compound & case & functional & remark & result \\
\hline
amorphous In-Ga-Zn-O (In:Ga:Zn = 1:4:1) & O atom (bonded to 2 In, 1 Ga and 1 Zn; 3.56 Å from the defect) at an O vacancy (charge 0; the missing O was bonded to 3 Ga; nearest metals Ga at 1.5 Å, Ga at 1.7 Å, Ga at 2.5 Å, Ga at 3.3 Å and Ga at 3.5 Å) & LAK on r2SCAN geometries & such values missed their lab check; a learned potential made the glass; the sign means little, as η is near 1 & ¹⁷O C_Q -2.13 MHz \\
4H-SiC & vanadium on the Si site next to Ga on the Si site, 4H polytype, charge -1, spin 1/2, on the hexagonal site of Si and the quasi-cubic site of Si, about Cs symmetry, nucleus: Si with 4 C at 1.86 to 1.89 Å, 3.1 Å from the atom with the most spin, mean of 4 alike & HSE06 & - & Voronoi spin population of the atom 0.007 electrons; PAW-sphere s spin population of the atom 0.003 electrons; p contribution to the site's PAW-sphere spin magnetisation 0.004 electrons \\
shorted capacitor of wurtzite Al0.67Sc0.33N (0001) on Pt(111) and under Ti(0001) & 8 cation planes thick, ordered alloy with zigzag chains of the rarer cation, fcc Pt and hcp Ti strained to fit the film, single domain, polarized toward the top interface & PBEsol on r2SCAN+rVV10 geometries & the same calculation in HSE06 missed its lab check; an electrode reconstructed; an interface reacted & electron Schottky barrier height with polarization pointing away from the interface 1.21 eV; electron Schottky barrier height with polarization pointing toward the interface 0.61 eV; hole injection barrier at the electrode from which the polarization points away 1.28 eV; p-type Schottky barrier with polarisation pointing towards the interface 1.88 eV \\
hydroxylated (0001) surface of wurtzite ZnO with 5.6 bridging OH groups per nm² & surface O atom (bonded to 3 Zn, and to Ga of the adsorbate; 0.1 Å above the adsorbate-free surface's top heavy atom) beside the adsorbed product of the step O-H* + O-GaMe2* → (O)2GaMe* + CH4 (earlier: GaMe3 binds at O-H and loses Me as CH4), at a coverage of 0.92/nm² & HSE06 ΔSCF on r2SCAN+rVV10 geometries & its lab check passed, but had no case like this; the slab has an unscreened polarization field; the slab's own field lowers the top's lines by roughly 0.2 eV against the substrate's; the product may have lower forms & EB(O 1s) (adsorbate-free surface E_vac = 0, calibrated to one experimental line) 532.22 eV; O 1s CLS relative to the substrate component -0.89 eV \\
gaseous BMe2(NHtBu) & name: (tert-butylamino)dimethylborane & binary-encounter-Bethe (BEB) theory on G0W0 levels//ωB97X-D3(BJ) & not checked against measurements & total ionization cross section at an incident electron energy of 10 eV 0.0497 Å²; total ionization cross section at an incident electron energy of 12 eV 0.472 Å²; total ionization cross section at an incident electron energy of 15 eV 2.55 Å²; total ionization cross section at an incident electron energy of 20 eV 7.78 Å²; total ionization cross section at an incident electron energy of 30 eV 15.3 Å²; total ionization cross section at an incident electron energy of 50 eV 21.4 Å² \\
a-In-Ga-O (cation ratio In:Ga = 1:5) & Ga atom (bonded to 4 O; 3.45 Å from the defect) at an O vacancy holding one H (charge -1; as H on metal; the missing O was bonded to 3 Ga; nearest metals Ga at 1.8 Å, Ga at 1.8 Å, Ga at 2.6 Å, Ga at 3.4 Å and Ga at 3.5 Å) & r2SCAN & such values missed their lab check; a learned potential made the glass; metals trap two of the electrons, and in HSE06 such forms are almost never as stable as charge +1; includes a lasting rearrangement of the glass & C_Q (e²qQ/h) of ⁷¹Ga 28.8 MHz; EFG asymmetry parameter η 0.36 \\
rearranged bare β-Si3N4(0001) after HF adsorption to a coverage of 2.7 nm⁻² & lateral cell area of 1.50 nm² & r2SCAN+rVV10 & a rebuilt layer, which a real surface needn't reach; from a provisional projection & initial mean ICOHP of intact Si–N backbonds, surface Si later bonded to 1 added F -8.61 eV; bond-averaged ICOHP for intact back bonds from surface Si with 1 added F to neighboring N, after modification -8.09 eV \\
a-Ga-Zn-O (cation ratio Ga:Zn = 1:5) & Zn atom (bonded to 4 O at 1.91 to 2.01 Å), melt-quench model no. 6, without defects & r2SCAN with semicore states & such values missed their lab check; a learned potential made the glass & ⁶⁷Zn NMR quadrupolar coupling parameter C_Q 10.1 MHz \\